formula; symmetry; functional; remark; ΔH_mix relative to GeSc2Te4 (I-4m2) and GeBi2Te4 (I-4m2) [meV per atom]
GeScBiTe4; I-4m2; LDA; doubtful: the cell and its end members may not have kept one structure; 28.95